Formula	Case	Functional	Remark	Result
OH-terminated α-cristobalite SiO₂(101) bearing 4.9 single Si–OH groups per square nanometer	C atom (in C2H5S; bonded to 3 H and C) of the adsorbed product of the step OH* + EtSH → SEt* + H2O, coverage = 0.61/nm2	r2SCAN ΔSCF on r2SCAN+rVV10 geometries	not checked against measurements; the product may have lower forms	core-level C 1s binding-energy shift (relative to C bonded to 3 H and C in gaseous EtSH) -0.48 eV; initial-state part of the C 1s shift (relative to C bonded to 3 H and C in gaseous EtSH) 0.35 eV; final-state (screening) part of the C 1s shift (relative to C bonded to 3 H and C in gaseous EtSH) -0.83 eV
bare Ir(111) slab	C atom (in CH3Cl2Si; bonded to 3 H and Si) of reacted SiMeCl3 (split into CH3Cl2Si (on Ir) and Cl (on Ir)), coverage = 0.98/nm2	r2SCAN ΔSCF on r2SCAN+rVV10 geometries	not checked against measurements; other products may be lower	core-level C 1s binding-energy shift (relative to C bonded to 3 H and Si in gaseous SiMeCl3, after adding the adsorbate-free surface's work function) -1.77 eV; initial-state part of the C 1s shift (relative to C bonded to 3 H and Si in gaseous SiMeCl3, after adding the adsorbate-free surface's work function) 0.25 eV; final-state (screening) part of the C 1s shift (relative to C bonded to 3 H and Si in gaseous SiMeCl3, after adding the adsorbate-free surface's work function) -2.02 eV